Simulation summary

Compound	Space group	Case	Method	Result
Li2CuVO4	Pc, no. 7	element: Li	r2SCAN+U	mean binding energy of the Li 3.83 eV; mean voltage for removing all the Li 3.83 V; swelling with the Li, against the emptied crystal 7.5 %; energy above rivals with all the Li removed 130 meV per atom; specific energy as a cathode for Li 1068 Wh/kg
LiMnCrO4	P3_121, no. 152	element: Li	r2SCAN+U	mean binding energy of the Li 4.88 eV; mean voltage for removing all the Li 4.88 V; swelling with the Li, against the emptied crystal 2.9 %; energy above rivals with all the Li removed 163 meV per atom; largest strain on taking out all its Li 1.2 %
LiCuZnMn3O8	P2_13, no. 198	element: Li	r2SCAN+U	mean binding energy of the Li 4.12 eV; mean voltage for removing all the Li 4.12 V; swelling with the Li, against the emptied crystal 2.2 %; energy above rivals with all the Li removed 37 meV per atom; largest strain on taking out all its Li 3.9 %